DFT results

With HSE06 on r2SCAN+rVV10 geometries, we obtain for a free-standing (001) film of 4 cation layers cut from monoclinic (P21/c) ZrO2 (with 2 × (O replaced by 2 F) on each face per 27 Å² cell) (remark: not checked against measurements) a surface energy (mean of both faces, relative to the crystal and free HF and H2O at 0 K) of -1.0 J/m², an energy relative to the bulk monoclinic (P21/c) phase and free HF and H2O at 0 K of -408.3 meV per cation, an energy change from the bare film (per O replaced by 2 F, taking up HF and giving off H2O, negative if favorable) of -2.032 eV, a magnitude of the difference between its faces' vacuum levels of 0.01 eV and a change in ionisation energy from the bare film (from the bulk band edge, mean of both faces) of 1.83 eV.

With PBEsol on r2SCAN+rVV10 geometries, we obtain for an antipolar o-HfO2 (100) film (Pbca, freestanding, 6 cation layers thick) (NH3 adsorbed on both surfaces at 2 per 26 Å² each, indexed to lattice parameters 10.0, 5.2 and 5.0 Å) (remark: not checked against measurements) a surface energy (mean of both faces, relative to the crystal and free NH3 at 0 K) of 0.6 J/m², an energy relative to the bulk monoclinic (P21/c) phase and free NH3 at 0 K of 197.2 meV per cation, an energy of the crystal that it was cut from relative to the bulk monoclinic (P21/c) phase of 42.3 meV per cation and an energy change from the bare film (per NH3 taken up, negative if favorable) of -1.134 eV.

With PBEsol on r2SCAN+rVV10 geometries, we obtain for a free-standing Hf0.5Zr0.5O2 slab (parent phase: monoclinic P21/c, orientation: (100), cation layers: 7) (interleaved Hf and Zr atomic planes, adsorbate-free) (remark: not checked against measurements) a surface energy (mean of both faces) of 1.9 J/m², an energy relative to the bulk monoclinic (P21/c) phase of 470.0 meV per cation and a magnitude of the difference between its faces' vacuum levels of 0.19 eV.

With HSE06 on r2SCAN+rVV10 geometries, we obtain for a free-standing (100) film of 5 cation layers cut from α-PbO2-type (Pbcn) TiO2 (indexed on a 4.5 × 5.5 × 4.9 Å cell, bare) (remark: not checked against measurements) a surface energy (mean of both faces) of 1.3 J/m² and a magnitude of the difference between its faces' vacuum levels of 0.00 eV.